crystal; symmetry; method; result
monoclinic La5PTe5; No. 12; r2SCAN+rVV10; "avg. Bader charge (La) 1.64 e; avg. Bader charge (P) -1.88 e; avg. Bader charge (Te) -1.26 e"
HfZr3As4; P3m1; r2SCAN; "intensity reflection coefficient at 450 nm 38 %; intensity reflection coefficient at 550 nm 46 %; intensity reflection coefficient at 633 nm 54 %; intensity reflection coefficient at 650 nm 54 %"
Fr3Os2O8; R-3m; r2SCAN; ΔHf -1.45 eV/atom
orthorhombic RbNpIrO6; No. 74; r2SCAN; "calculated lowest direct bandgap 0.15 eV; calculated energy gap including spin-orbit interaction 0.00 eV"
monoclinic Sr2YAgSe4; No. 10; r2SCAN + SOC; "VB spin splitting 0.00 meV; valence-band spin-splitting constant 0.00 eV Å; conduction-electron spin splitting 0.00 meV; spin-splitting parameter α of the conduction band 0.00 eV Å"
Sr3Mg2Ag4; C2/m; r2SCAN; "L* 89; a* (CIELAB colour) -1; b* coordinate in CIELAB colour space 2; chroma in the CIE L*a*b* colour space 2"
monoclinic Rb2SiOS2; No. 12; r2SCAN+rVV10; V/N 26.5 A^3/atom
triclinic Ag2PdGaF6; No. 2; HSE06; calculated Eg 2.22 eV
triclinic KOsONBr5; No. 2; r2SCAN+rVV10; magnetic moment per atom 0.00 μB per atom
monoclinic ordered W0.25Mo0.75; No. 10; r2SCAN; electronic density of states N(EF) with SO coupling 0.50 per eV per atom
RbKNaBP2; C2/m; r2SCAN+rVV10; V/N 27.4 A^3/atom
monoclinic Au6Zn2Ge; No. 12; r2SCAN; "avg. Bader charge (Au) -0.31 e; avg. Bader charge (Zn) 0.67 e; avg. Bader charge (Ge) 0.52 e"
trigonal Rb3CaHg2F9; No. 164; r2SCAN + SOC; "VB spin splitting 0.00 meV; valence-band spin-splitting constant 0.00 eV Å; conduction-electron spin splitting 0.00 meV; spin-splitting parameter α of the conduction band 0.00 eV Å"
Nb2Cu2GeSi; P4mm; r2SCAN; bulk modulus 186 GPa
triclinic Na2AgCdBr6; No. 1; r2SCAN+rVV10; "electron DOS mass mde 8.1 m₀; effective density of states in the conduction band at 300 K 5.8e+20 cm^-3; separation between the lowest conduction band and the next one of the same spin 2.72 eV; effective hole mass 6.2 m₀; hole density-of-states effective mass 8.0 m₀; effective density of states at the valence band edge at 300 K 5.7e+20 cm^-3"
tetragonal LaRuGa; No. 129; r2SCAN; density of states at the Fermi energy 0.36 per eV per atom